We ran GFN1-xTB (tight binding) on C1 Si1 in #25 (-1.2% biaxial strain in the (010) plane) and found that its density of states N(E) averaged over approximately E_F ± 0.2 eV is 0.220 states/eV per atom, its total energy per atom referenced to zero strain is 3.478 meV/atom and its mean in-plane normal stress in the tension-positive convention is -4.177 GPa. When Mo1 Si4 V2 Zr1 in #25 is calculated with DFT (PBEsol), the density of states N(E) averaged over approximately E_F ± 0.2 eV is 0.654 states/eV per atom. When Ti2SiGe in Pmmm (-2.4% biaxial strain in the (100) plane) is calculated with DFT-LDA, the density of states N(E) averaged over approximately E_F ± 0.2 eV is 0.565 states/eV per atom, the total energy per atom referenced to zero strain is 11.36 meV/atom and the mean in-plane normal stress in the tension-positive convention is -5.219 GPa. When O4 Ti1 W1 in #119 is calculated with PBEsol+U, the density of states N(E) averaged over approximately E_F ± 0.2 eV is 0.320 states/eV per atom. We ran MS2 on InNbS4 in R-3m and found that its density of states N(E) averaged over approximately E_F ± 0.2 eV is 0.464 states/eV per atom. We ran rev-vdW-DF2 on tetragonal CrB in #141 (-0.5% uniaxial strain along [100]) and found that its density of states N(E) averaged over approximately E_F ± 0.2 eV is 0.519 states/eV per atom. We ran DFT (PBE) on Cu4 In3 Sn1 in #25 (+2.4% uniaxial strain along [001], other dimensions held) and found that its density of states N(E) averaged over approximately E_F ± 0.2 eV is 0.327 states/eV per atom and its longitudinal stress in uniaxial tension (+) or compression (−) is 3.095 GPa. When C15 HfCo2 in Fd-3m is calculated with DFT (PBE) (remark: doubtful: the average over energy may be far from the value at the Fermi level itself, and can even change the other way), the density of states N(E) averaged over approximately E_F ± 0.2 eV is 1.278 states/eV per atom and the DOS spin polarization near E_F is -43.18 %.